Computed values

bare wurtzite ZnO(10-10), surface Zn atom (bonded to 3 O, and to 2 O of the adsorbate; level with the adsorbate-free surface's top heavy atom) beside reacted acetylacetone (enol) (split into C5H7O2 (on Zn) and H (on O)), coverage 0.75 per nm² by r²SCAN ΔSCF on r²SCAN+rVV10 geometries (remark: other products may be lower) => Zn 2p3/2 core-level shift with respect to the substrate line 0.37 eV, initial-state part of BE(Zn 2p3/2) − BE(substrate Zn 2p3/2) 0.06 eV, final-state contribution to the Zn 2p3/2 core-level shift relative to the substrate peak 0.31 eV